Simulation summary

formula, space group, case, functional, remark, result
V3RuTe6, "R-3, no. 148", -, HSE06, not the ground state, magnetic moment 0.61 μ_B/atom
beta-BiFeO3, Pnma, "(100) surface, 8.3 Å film", HSE06, not the ground state, E_surf 0.65 J m-2
ZrI2Br, Amm2, -, HSE06+D3, -, computed Eg 1.03 eV
Ga2AlN2As (100) surface, "Imm2, no. 44", 6.8 Å film, PBEsol, -, computed Eg 0.00 eV
YPdZn, "P31m, no. 157", "In substitutional on Zn, 1 in 9", r²SCAN, -, density of states N(E) averaged over approximately EF ± 0.4 eV 0.624 states/eV per atom
TlFeS2, "C2/m, no. 12", -, r²SCAN+rVV10, "not the ground state; doubtful: the cells may be in different spin or electronic states, so their differences needn't come from the stated change", density of states N(E) averaged over approximately EF ± 0.4 eV 0.683 states/eV per atom
Sc3Ni8In, P3m1, "neutral Sc vacancy (next to 12 Ni and 4 Sc), 36-atom cell", r²SCAN+rVV10, -, density of states N(E) averaged over approximately EF ± 0.4 eV 0.887 states/eV per atom
SnGeSiO6 (11-20) surface, "P312, no. 149", 7.2 Å film, r²SCAN, "doubtful: the cells may differ in a second way, such as a distortion that only some of them made, so their differences needn't come from the stated change", electron affinity (EA) 5.57 eV
ZrGeO4, I41/a, "Pd substituting for Ge, 1 in 4", MS2, doubtful: it includes the strain energy of another functional's geometry, substitution energy 4.77 eV
Sn2Ge5C, "Pm, no. 6", -, PBEsol, -, density of states N(E) averaged over approximately EF ± 0.4 eV 0.190 states/eV per atom
Cs2SrMgBi2, "P-4m2, no. 115", -, HSE06, -, computed largest eigenvalue gap in the neighborhood of the Fermi level 1.067 eV; computed highest occupied to lowest unoccupied eigenvalue gap 1.067 eV
Au2InSn (11-20) surface, "R3m, no. 160", 5.9 Å film, HSE06, doubtful: it includes the strain energy of another functional's geometry, E_surf 0.52 J m-2